[DFT (LDA)] wurtzite ZnO with uncompensated vacancies on 6.25% of the O sites, stress-free, Zn48O45 cell (remark: not checked against measurements): ε_⊥^S (static, E ⊥ c) = 9.79, static relative permittivity ε_r along c at constant strain = 10.52
[DFT-r2SCAN] wurtzite AlN with Mg on 25% of the cation sites and W on 8.33% of the cation sites, stress-free, one quasi-random Al32Mg12W4N48 cell: ε_⊥^S (static, E ⊥ c) = 9.45, static relative permittivity ε_r along c at constant strain = 11.48
[DFT-HSE06] wurtzite GaN with Sr on 4.17% of the cation sites and Hf on 4.17% of the cation sites, stress-free, one quasi-random Ga44Sr2Hf2N48 cell (remark: not checked against measurements): ε_⊥^S (static, E ⊥ c) = 9.73, static relative permittivity ε_r along c at constant strain = 11.23
[DFT-HSE06] wurtzite-type GaN with yttrium substituted on 4.17% of the cation sites, zero pressure, one Ga₄₆Y₂N₄₈ SQS (remark: not checked against measurements): ε_⊥^S (static, E ⊥ c) = 9.54, static relative permittivity ε_r along c at constant strain = 10.69
[r²SCAN+rVV10] wz-AlN:Zn,Sn with 25% Zn and 25% Sn as percentages of all cation sites, zero pressure, one Al₂₄Zn₁₂Sn₁₂N₄₈ SQS: ε_⊥^S (static, E ⊥ c) = 10.22, static relative permittivity ε_r along c at constant strain = 11.72
[r²SCAN+rVV10] wurtzite AlN with Mg on 25% of the cation sites and Ta on 12.5% of the cation sites, (0001) film at +2% biaxial strain, one quasi-random Al30Mg12Ta6N48 cell (remark: not checked against measurements): ε_⊥^S (static, E ⊥ c) = 9.19, static relative permittivity ε_r along c at constant strain = 12.32
[DFT-PBEsol] wz-AlN:Ga,Gd with 16.7% Ga and 16.7% Gd as percentages of all cation sites, zero pressure, one Al₃₂Ga₈Gd₈N₄₈ SQS: ε_⊥^S (static, E ⊥ c) = 10.32, static relative permittivity ε_r along c at constant strain = 12.32
[DFT-r2SCAN] wz-AlN:Zn,Hf with 8.33% Zn and 8.33% Hf as percentages of all cation sites, (0001) film, -3% biaxial strain, one Al₄₀Zn₄Hf₄N₄₈ SQS (remark: not checked against measurements): ε_⊥^S (static, E ⊥ c) = 8.23, static relative permittivity ε_r along c at constant strain = 10.52
[DFT-PBEsol] wz-AlN:Zn,Ti with 8.33% Zn and 8.33% Ti as percentages of all cation sites, (0001) film, -3% biaxial strain, one Al₄₀Zn₄Ti₄N₄₈ SQS (remark: not checked against measurements): ε_⊥^S (static, E ⊥ c) = 8.96, static relative permittivity ε_r along c at constant strain = 11.14
[r²SCAN+rVV10] wurtzite-type Al₀.₆₇Sc₀.₃₃N with lanthanum substituted on 8.33% of the cation sites, zero pressure, one Al₂₈Sc₁₆La₄N₄₈ SQS: ε_⊥^S (static, E ⊥ c) = 11.27, static relative permittivity ε_r along c at constant strain = 15.11
[DFT (LDA)] wz-Al₀.₇₅Sc₀.₂₅N:Mg,Zr with 8.33% Mg and 8.33% Zr as percentages of all cation sites, zero pressure, one Al₂₈Sc₁₂Zr₄Mg₄N₄₈ SQS: ε_⊥^S (static, E ⊥ c) = 10.11, static relative permittivity ε_r along c at constant strain = 15.29
[DFT (LDA)] wurtzite-type GaN with boron substituted on 8.33% of the cation sites, (0001) film, +2% biaxial strain, one Ga₄₄B₄N₄₈ SQS (remark: not checked against measurements): ε_⊥^S (static, E ⊥ c) = 10.54, static relative permittivity ε_r along c at constant strain = 11.12
[r²SCAN+rVV10] wz-GaN:Zn,Ta with 4.17% Zn and 2.08% Ta as percentages of all cation sites, zero pressure, one Ga₄₅Zn₂TaN₄₈ SQS (remark: not checked against measurements): ε_⊥^S (static, E ⊥ c) = 9.85, static relative permittivity ε_r along c at constant strain = 11.02
[r²SCAN+rVV10] wz-AlN:Mg,Zr with 16.7% Mg and 16.7% Zr as percentages of all cation sites, (0001) film, -2% biaxial strain, one Al₃₂Mg₈Zr₈N₄₈ SQS (remark: not checked against measurements): ε_⊥^S (static, E ⊥ c) = 9.33, static relative permittivity ε_r along c at constant strain = 11.88
[DFT-HSE06] wurtzite-type ZnO with calcium substituted on 33.3% of the cation sites, zero pressure, one Zn₃₂Ca₁₆O₄₈ SQS (remark: not checked against measurements): ε_⊥^S (static, E ⊥ c) = 7.99, static relative permittivity ε_r along c at constant strain = 10.41
[r²SCAN+rVV10] wz-AlN:Be,Sn with 25% Be and 25% Sn as percentages of all cation sites, zero pressure, one Al₂₄Be₁₂Sn₁₂N₄₈ SQS: ε_⊥^S (static, E ⊥ c) = 10.48, static relative permittivity ε_r along c at constant strain = 12.22
[r²SCAN+rVV10] wz-Zn₀.₆₇Mg₀.₃₃O with In and compensating vacancies on 8.33% and 4.17% of the cation lattice sites, respectively, zero pressure, one Zn₂₆Mg₁₆In₄O₄₈ SQS (remark: not checked against measurements): ε_⊥^S (static, E ⊥ c) = 7.36, static relative permittivity ε_r along c at constant strain = 11.90
[r²SCAN+rVV10] wurtzite-type AlN with lanthanum substituted on 8.33% of the cation sites, (0001) film, +3% biaxial strain, one Al₄₄La₄N₄₈ SQS (remark: not checked against measurements): ε_⊥^S (static, E ⊥ c) = 10.11, static relative permittivity ε_r along c at constant strain = 12.12
[DFT-HSE06] wurtzite GaN with Sc on 33.3% of the cation sites, with the dopants filling whole columns along c, stress-free, Ga32Sc16N48 cell (remark: not checked against measurements): ε_⊥^S (static, E ⊥ c) = 10.33, static relative permittivity ε_r along c at constant strain = 12.28
[r²SCAN+rVV10] wurtzite-type GaN with scandium substituted on 41.7% of the cation sites, (0001) film, -2% biaxial strain, one Ga₂₈Sc₂₀N₄₈ SQS (remark: not checked against measurements): ε_⊥^S (static, E ⊥ c) = 10.58, static relative permittivity ε_r along c at constant strain = 12.48
[DFT (LDA)] wz-Al₀.₇₅Sc₀.₂₅N with Zr and compensating vacancies on 6.25% and 2.08% of the cation lattice sites, respectively, (0001) film, -1% biaxial strain, one Al₃₂Sc₁₂Zr₃N₄₈ SQS (remark: not checked against measurements): ε_⊥^S (static, E ⊥ c) = 9.94, static relative permittivity ε_r along c at constant strain = 15.27
[DFT (LDA)] wz-AlN:Mg,Hf with 16.7% Mg and 16.7% Hf as percentages of all cation sites, (0001) film, -2% biaxial strain, one Al₃₂Mg₈Hf₈N₄₈ SQS (remark: not checked against measurements): ε_⊥^S (static, E ⊥ c) = 9.17, static relative permittivity ε_r along c at constant strain = 11.55
[DFT-r2SCAN] wurtzite-type ZnO with beryllium substituted on 33.3% of the cation sites, zero pressure, one Zn₃₂Be₁₆O₄₈ SQS (remark: not checked against measurements): ε_⊥^S (static, E ⊥ c) = 8.85, static relative permittivity ε_r along c at constant strain = 10.25
[DFT (LDA)] wurtzite-type ZnO with magnesium substituted on 50% of the cation sites, (0001) film, 0% biaxial strain, one Zn₂₄Mg₂₄O₄₈ SQS (remark: not checked against measurements): ε_⊥^S (static, E ⊥ c) = 6.93, static relative permittivity ε_r along c at constant strain = 7.97
[DFT (LDA)] wurtzite-type Al₀.₇₅Sc₀.₂₅N with yttrium substituted on 16.7% of the cation sites, (0001) film, +1% biaxial strain, one Al₂₈Sc₁₂Y₈N₄₈ SQS (remark: not checked against measurements): ε_⊥^S (static, E ⊥ c) = 10.82, static relative permittivity ε_r along c at constant strain = 16.20
[DFT-PBEsol] wurtzite GaN with Ca on 4.17% of the cation sites and Hf on 4.17% of the cation sites, stress-free, one quasi-random Ga44Ca2Hf2N48 cell (remark: not checked against measurements): ε_⊥^S (static, E ⊥ c) = 10.45, static relative permittivity ε_r along c at constant strain = 11.90
[DFT-r2SCAN] wurtzite-type AlN with gadolinium substituted on 8.33% of the cation sites, (0001) film, +1% biaxial strain, one Al₄₄Gd₄N₄₈ SQS (remark: not checked against measurements): ε_⊥^S (static, E ⊥ c) = 8.77, static relative permittivity ε_r along c at constant strain = 10.58
[DFT-r2SCAN] wurtzite-type AlN with gadolinium substituted on 25% of the cation sites, zero pressure, one Al₃₆Gd₁₂N₄₈ SQS: ε_⊥^S (static, E ⊥ c) = 10.24, static relative permittivity ε_r along c at constant strain = 12.63
[r²SCAN+rVV10] wz-Zn₀.₆₇Mg₀.₃₃O with La and compensating vacancies on 12.5% and 6.25% of the cation lattice sites, respectively, zero pressure, one Zn₂₃Mg₁₆La₆O₄₈ SQS (remark: not checked against measurements): ε_⊥^S (static, E ⊥ c) = 10.33, static relative permittivity ε_r along c at constant strain = 12.91
[r²SCAN+rVV10] wurtzite-type Al₀.₆₇Sc₀.₃₃N with lanthanum substituted on 4.17% of the cation sites, zero pressure, one Al₃₀Sc₁₆La₂N₄₈ SQS: ε_⊥^S (static, E ⊥ c) = 10.34, static relative permittivity ε_r along c at constant strain = 14.35
[DFT (LDA)] wurtzite Al₀.₇₅Sc₀.₂₅N with Mg on 6.25% of the cation sites and compensating vacancies on 2.08% of the N sites, zero pressure, one Al₃₃Sc₁₂Mg₃N₄₇ SQS: ε_⊥^S (static, E ⊥ c) = 9.59, static relative permittivity ε_r along c at constant strain = 13.59
[DFT (LDA)] wz-Al₀.₆₇Sc₀.₃₃N:Zn,Ti with 4.17% Zn and 4.17% Ti as percentages of all cation sites, zero pressure, one Al₂₈Sc₁₆Ti₂Zn₂N₄₈ SQS: ε_⊥^S (static, E ⊥ c) = 10.27, static relative permittivity ε_r along c at constant strain = 15.28